First-principles data

crystal  symmetry  system  theory  remark  density of electronic states g(E) within roughly 0.4 eV on either side of the Fermi level [states/eV per atom]
SrPd3CuB  P6/mmm  neutral boron monovacancy, 36 atoms/cell  r²SCAN  -  0.269
Ba2Mg3Ag  R-3m  strontium-on-barium substitution, 1 of 8 replaced  r²SCAN  -  0.803
TaS2  R-3m  Zn substituting for Ta, 25% Zn  r2SCAN+D3(BJ)  -  0.548
Ti3VAl2C2  P-3m1  B substituting for C (site 2 of 3), 8.33% B  HSE  -  0.309
rock salt tantalum carbide  -  gallium-on-tantalum substitution, 1 of 27 replaced  r2SCAN+SOC  -  0.274
Hf8Zn11GaAl12  Fmmm  -  r²SCAN  doubtful: the average over energy may be far from the value at the Fermi level itself, and can even change the other way  0.262
MgScNi  P4/mmm  -  GGA-PBEsol  -  0.655
MnP-type molybdenum monoarsenide  Pnma  -  WC  -  0.660